* the reactant complex of the gas-phase ligand exchange MoI4 + SiCl4 → MoClI3 + SiCl3I, triplet: PW6B95-D3(BJ)//ωB97X-D3(BJ) (remark: not checked against measurements) enthalpy at 298 K relative to the separated reactants -17.5 kJ/mol
* exit-channel complex of the gas-phase RhF6 + SiCl3 → RhF5 + SiCl3F abstraction, triplet: PBE0-D3(BJ)//ωB97X-D3(BJ) (remark: not checked against measurements) enthalpy at 298 K relative to the separated reactants -491.7 kJ/mol
* intermediate of the gas-phase oxidative addition TaHCp2 + N2H4 → TaH(NH2)2Cp2, triplet, with both the old and the new bonds: PW6B95-D3(BJ)//ωB97X-D3(BJ) (remark: not checked against measurements; strong spin-orbit coupling is left out) enthalpy at 298 K relative to the separated reactants 71.7 kJ/mol
* the product complex of the gas-phase ligand exchange ZrHCl3 + SiH4 → ZrH2Cl2 + SiH3Cl, singlet: ωB97M-V//ωB97X-D3(BJ) (remark: not checked against measurements) enthalpy at 298 K relative to the separated reactants 85.7 kJ/mol
* the product complex of the gas-phase oxygen transfer Rh(EtCp) + N2O → RhO(EtCp) + N2, triplet: PW6B95-D3(BJ)//ωB97X-D3(BJ) (remark: not checked against measurements) enthalpy at 298 K relative to the separated reactants -233.9 kJ/mol
* intermediate complex in the ligand exchange B(CH2CH3)(CH3)2 + Zn(C2H5)2 → B(CH2CH3)2(CH3) + Zn(C2H5)(CH3) in the gas phase, singlet, with both the old and the new bonds: r2SCAN-D4//ωB97X-D3(BJ) (remark: not checked against measurements) enthalpy at 298 K relative to the separated reactants -4.6 kJ/mol
* intermediate of the gas-phase reaction HfCl4 + Si(OH)3(Si(OH)3) → Hf(Si(OH)3)Cl3 + SiCl(OH)3, singlet, whose only reacting bonds are the old Si-Si and the new Si-Cl, off the path; second reactant: a molecular model of an oxygen vacancy, which is an Si-Si bond; surface modeled: silica: ωB97M-V//ωB97X-D3(BJ) (remark: not checked against measurements) enthalpy at 298 K relative to the separated reactants -109.6 kJ/mol
* encounter complex for gas-phase conversion of WO(CH3)3F and Al(CH3)3 into WO(CH3)4 and Al(CH3)2F by ligand exchange, singlet: PW6B95-D3(BJ)//ωB97X-D3(BJ) (remark: not checked against measurements) enthalpy at 298 K relative to the separated reactants -83.1 kJ/mol
* product complex of the gas-phase ligand exchange MgCp2 + AlCl3 → MgCpCl + AlCpCl2, singlet: PW6B95-D3(BJ)//ωB97X-D3(BJ) (remark: not checked against measurements) enthalpy at 298 K relative to the separated reactants -145.4 kJ/mol
* reactant complex of the gas-phase abstraction Rh(EtCp)(chd) + Br → Rh(cyclo[C(CH2CH2)CHCHCHCH])(chd) + HBr, doublet; chd: 1,3-cyclohexadiene: r2SCAN-D4//ωB97X-D3(BJ) (remark: not checked against measurements) enthalpy at 298 K relative to the separated reactants -121.9 kJ/mol
* reactant complex of the gas-phase abstraction Rh(EtCp)(CO)2 + F → Rh(cyclo[C(CHCH3)CHCHCHCH])(CO)2 + HF, doublet: PW6B95-D3(BJ)//ωB97X-D3(BJ) (remark: not checked against measurements) enthalpy at 298 K relative to the separated reactants -194.0 kJ/mol
* the product complex of the gas-phase abstraction Si(CH3)3(N(CH3)2) + O → Si(CH3)3(N(CH2)(CH3)) + OH, triplet: PBE0-D3(BJ)//ωB97X-D3(BJ) (remark: not checked against measurements) enthalpy at 298 K relative to the separated reactants -86.7 kJ/mol
* an intermediate of the gas-phase ligand exchange CoCl2 + SiH2Cl2 → CoHCl + SiHCl3, quartet, with both the old and the new bonds, off the path: PW6B95-D3(BJ)//ωB97X-D3(BJ) (remark: not checked against measurements) enthalpy at 298 K relative to the separated reactants 26.5 kJ/mol
* intermediate of the gas-phase ligand exchange AlF3 + Al(N(CH3)2)3 → Al(N(CH3)2)F2 + Al(N(CH3)2)2F, singlet, with both the old and the new bonds: ωB97M-V//ωB97X-D3(BJ) (remark: not checked against measurements) enthalpy at 298 K relative to the separated reactants -239.3 kJ/mol
* encounter complex for gas-phase conversion of Co(CH2CHCH2)(CO)3 and Al(CH3)3 into Co(CH3)(CO)3 and Al(CH2CHCH2)(CH3)2 by ligand exchange, singlet: PBE0-D3(BJ)//ωB97X-D3(BJ) (remark: not checked against measurements) enthalpy at 298 K relative to the separated reactants -28.7 kJ/mol
* the reactant complex of the gas-phase oxidative addition MoHCp(CO)2 + SiH2Cl2 → MoH2(SiHCl2)Cp(CO)2, singlet: PBE0-D3(BJ)//ωB97X-D3(BJ) (remark: not checked against measurements) enthalpy at 298 K relative to the separated reactants -81.1 kJ/mol